First-principles data

Q: What does transition-state theory on rev-vdW-DF2//r2SCAN+rVV10 (no better than guessing on published processes) give for the initial uptake of bis(ethylcyclopentadienyl)ruthenium after the inhibitor methanethiol (100 Pa; a layer with a one-molecule gap in each cell wherever it stays) on bare TiN(100) versus amorphous Si3N4 with 4.3 NH2 and 4.3 NH per nm² (precursor at 10 Pa) (remark: this method missed its lab check on sticking probabilities; first steps on ideal surfaces, not a film's selectivity; one patch of a glass that a learned potential made; the slab has a lower form; this approach missed its lab check on selectivity; uptake on Si3N4 is rough; uptake on TiN(100) is rough)?
A: The log10 of the uptake rate ratio, TiN(100) versus Si3N4, 150 °C is -4.9, the log10 of the uptake rate ratio, TiN(100) versus Si3N4, 250 °C is -3.9 and the log10 of the uptake rate ratio, TiN(100) versus Si3N4, 350 °C is -3.2.